Calculated properties

HfTiNb2Si4 (Pmmm, #47) by r²SCAN => ΔH_f -0.4 eV atom⁻¹